First-principles data

formula; system; functional; remark; harmonic frequency [cm^-1]
clean Si0.5Ge0.5(001)-2×1; "band of the Si-Ge stretch of GeH3 bonded to Si (mixed with the motion of the slab's own bonds; one mode per cell) at the reacting site after the step GeH4(g) → GeH3* + H* (at the two atoms of one dimer (bare Si and bare Si)), simulation cell of 2.5 nm²"; r²SCAN+rVV10; the product may have lower forms; 418